Simulation summary

| Compound | Space group | Functional | Remark | E_mix (ref. CaIrGa₆ and CaIrAl₆, both P4/mmm) [meV per atom] |
|---|---|---|---|---|
| CaIrAl₅Ga | P4mm, tetragonal | r2SCAN meta-GGA | doubtful | -81.70 |